Computed values

Within r2SCAN, Ag2HfO6W [R3, No. 146] (remark: doubtful) is found to have a reciprocal of the direction-averaged inverse hole effective mass of 2.120 m₀.

C28H14O6 [P21/c, No. 14] (at 8 GPa) was studied in r2SCAN, where its reciprocal of the direction-averaged inverse hole effective mass equals 1.405 m₀.

Within PBEsol+D3(BJ), Cd3Bi2S2Cl8 [C2/m] is found to have a reciprocal of the direction-averaged inverse hole effective mass of 1.683 m₀.

Within rev-vdW-DF2, C6NH6Br3 [P21/m] (-1% biaxial strain in the (001) plane) (remark: doubtful) is found to have a reciprocal of the direction-averaged inverse hole effective mass of 2.253 m₀.

Within PBEsol, K4Ag3AuZr2S8 [C2] (+0.8% uniaxial strain along [001]) (remark: doubtful) is found to have a reciprocal of the direction-averaged inverse hole effective mass of 0.763 m₀.

C4H12Si [Pnma, No. 62] (at 6 GPa) was studied in r²SCAN+D4, where its reciprocal of the direction-averaged inverse hole effective mass equals 1.356 m₀.

Within TASK, O3SnZr [Amm2, No. 38] is found to have a reciprocal of the direction-averaged inverse hole effective mass of 0.600 m₀ and a median photon energy hν for optical transitions of 7.723 eV.

Li2MgNa2Te4Zn [Cm, No. 8] (+3.6% uniaxial strain along [010]) was studied in PBEsol, where its reciprocal of the direction-averaged inverse hole effective mass equals 0.494 m₀, its elastic strain energy equals 4.249 meV atom⁻¹ and its uniaxial stress σ (positive in tension) equals 1.415 GPa.

An atomically thin sheet of Ge3S4SeTe (on the lattice of Sn3TeSeS4) was studied in LDA (remark: doubtful: the gap is so narrow that the bands may be inverted), where its reciprocal of the direction-averaged inverse hole effective mass equals 1.119 m₀.

Within rev-vdW-DF2, Cl2O [I41/amd, No. 141] (at 1 GPa) (remark: doubtful) is found to have a reciprocal of the direction-averaged inverse hole effective mass of 1.642 m₀.

Na2Sb2Th [P-3m1, No. 164] (+2.25% shear strain between [1-100] and [11-20]) was studied in r2SCAN (remark: doubtful), where its reciprocal of the direction-averaged inverse hole effective mass equals 0.425 m₀.

Ba4BiTe2I [I4/mmm] was studied in LDA (remark: doubtful: the gap is so narrow that the bands may be inverted), where its reciprocal of the direction-averaged inverse hole effective mass equals 0.229 m₀.

La4PtO8 [Cmmm] was studied in PBEsol (remark: doubtful), where its reciprocal of the direction-averaged inverse hole effective mass equals 6.864 m₀.

Within r²SCAN+D3(BJ), C22H18O2 [P-1, No. 2] (at 1 GPa) (remark: doubtful) is found to have a reciprocal of the direction-averaged inverse hole effective mass of 3.498 m₀.

Within mBJ, scheelite-type GeO4Zr (+2.25% shear strain between [100] and [001]) (remark: doubtful) is found to have a reciprocal of the direction-averaged inverse hole effective mass of 1.732 m₀.

Within HSE06+D3, C52H46S4 [P-1, No. 2] (remark: doubtful) is found to have a reciprocal of the direction-averaged inverse hole effective mass of 9.175 m₀.

Pb3Sb2O8 [C2/m] was studied in rev-vdW-DF2, where its reciprocal of the direction-averaged inverse hole effective mass equals 1.475 m₀.

Within LDA, C16H6S6 [C2/c] (at 1.5 GPa) is found to have a reciprocal of the direction-averaged inverse hole effective mass of 1.070 m₀.

Within PBEsol, lithium niobate-type GeO3Zn is found to have a reciprocal of the direction-averaged inverse hole effective mass of 2.504 m₀.

Within PBEsol, Ca3BeN2O [P4/mmm] is found to have a reciprocal of the direction-averaged inverse hole effective mass of 0.699 m₀, a Voigt–Reuss–Hill shear modulus of 49.95 GPa, a polycrystalline Young's modulus (Hill) of 128.2 GPa, a C11 of 190.0 GPa and a C12 of 44.70 GPa.

Within HSE06, AgF6Na2Tl [R3, No. 146] (-1% biaxial strain in the (11-20) plane) (remark: doubtful) is found to have a reciprocal of the direction-averaged inverse hole effective mass of 5.662 m₀.

Within PBEsol, CsCu2P [I41/amd, No. 141] (at 1 GPa) (remark: doubtful) is found to have a reciprocal of the direction-averaged inverse hole effective mass of 0.754 m₀.

Within r²SCAN+rVV10, Br4I2Sn3 [P-3m1, No. 164] (-1% biaxial strain in the (0001) plane) is found to have a reciprocal of the direction-averaged inverse hole effective mass of 1.337 m₀, an elastic strain energy of 0.710 meV atom⁻¹ and a mean biaxial stress (tension positive) of -0.300 GPa.

Within HSE06, La2Zr2O7 [Fd-3m] (+2% biaxial strain in the (001) plane, other dimensions held) (remark: doubtful) is found to have a reciprocal of the direction-averaged inverse hole effective mass of 0.809 m₀.